First-principles data

Crystal & Space group & Case & Theory & Remark & Result & experiment \\
\hline
NaLiIn2O4 & I-4 & - & MACE-MPA-0 (machine-learned potential) & - & formation energy from the elements -1.7 eV atom⁻¹ & - \\
ordered Ta$_{0.25}$Nb$_{0.75}$B & Cm & - & PBEsol & - & θ$_D$ from the mean sound velocity 708.0 K & - \\
PdSe6Br2 & P-1 & - & optB88-vdW & - & average volume per atom 27 Å³/atom & - \\
K2Li2ThS4 & C2/m & - & r2SCAN & doubtful & m$_e$* 1.00 m_e & - \\
AgHfZr & I4mm & - & PET-OMat-S (machine-learned potential) & - & bulk modulus B 101 GPa & - \\
B$_2$C$_2$Sr & I4/mcm & - & PBEsol & - & Hill shear modulus 96.65 GPa; polycrystalline Young's modulus (Hill) 233.9 GPa; second-order elastic constant C$_{11}$ 384.1 GPa; second-order elastic constant C$_{12}$ 196.5 GPa; second-order elastic constant C$_{13}$ 25.36 GPa & - \\
CaBiS3 & C2/m & on the lattice of CaBiSe3 & PBEsol & - & minimum optical phonon frequency ω$_{min}$ at the Γ point (imaginary modes negative) -54.73 1/cm & - \\
CoMnZn$_4$ & P4/mmm & - & r2SCAN & doubtful: the cell isn't fully relaxed & net spin moment 0.9 μB/atom & - \\
Mg4SSe2Te & P-4m2 & +1.6% uniaxial strain along [110], other dimensions held & PET-OMat-S (machine-learned potential) & - & energy relative to the unstrained structure 1.315 meV/atom; tension-positive uniaxial stress 0.941 GPa & - \\
AsPdY & F-43m & - & HSE06 & - & theoretical band-gap energy 0.8 eV & - \\
SrRuO3 & I4/mcm & - & mBEEF & - & theoretical band-gap energy 0.0 eV & SrRuO3 (phase not stated): band gap = 0 eV (metallic, no gap) \\
Mg2CdZnSe3S & Cm & - & vdW-DF-C09 & - & reciprocal of the direction-averaged inverse hole effective mass 0.477 m_e; formation energy referenced to the Cm phases of Mg$_2$CdZnSe$_4$ and Mg$_2$CdZnS$_4$ -3.457 meV/atom & - \\